Q: What does HSE06 with independent particles, at 589 nm give for β-Ge3N4 (P63/m) (wavelength: 589)?
A: The refractive index at 589 nm, if that lies below the direct gap, on HSE06's bands is 2.09 and the birefringence at 589 nm, if that lies below the direct gap, on HSE06's bands is 0.029.

Task: estimate the HSE06 with independent particles, at 589 nm result for rhombohedral CaZrB2O6 (R-3, #148) (wavelength: 589).
Answer: refractive index at 589 nm, if that lies below the direct gap, on HSE06's bands 1.76 and birefringence at 589 nm, if that lies below the direct gap, on HSE06's bands 0.070

Task: estimate the HSE06 with independent particles, at 589 nm result for monoclinic (C5H6N5)2Cl2·H2O (P2/c, #13) (wavelength: 589).
Answer: refractive index at 589 nm, if that lies below the direct gap, on HSE06's bands 1.78 and birefringence at 589 nm, if that lies below the direct gap, on HSE06's bands 0.287

Q: What does HSE06 with independent particles, at 589 nm give for β-Ga2O3 (C2/m) (wavelength: 589)?
A: The refractive index at 589 nm, if that lies below the direct gap, on HSE06's bands is 1.86 and the birefringence at 589 nm, if that lies below the direct gap, on HSE06's bands is 0.023.

Q: What does HSE06 with independent particles, at 589 nm give for monoclinic TaCsSBr4 (C2, #5) (wavelength: 589)?
A: The refractive index at 589 nm, if that lies below the direct gap, on HSE06's bands is 2.06 and the birefringence at 589 nm, if that lies below the direct gap, on HSE06's bands is 0.086.

Task: estimate the HSE06 with independent particles, at 589 nm result for orthorhombic TiGeO4 (Cmmm, #65) (wavelength: 589).
Answer: refractive index at 589 nm, if that lies below the direct gap, on HSE06's bands 2.19 and birefringence at 589 nm, if that lies below the direct gap, on HSE06's bands 0.156

Task: estimate the HSE06 with independent particles, at 589 nm result for orthorhombic PbSrGeO4 (P212121, #19) (wavelength: 589).
Answer: refractive index at 589 nm, if that lies below the direct gap, on HSE06's bands 1.96 and birefringence at 589 nm, if that lies below the direct gap, on HSE06's bands 0.010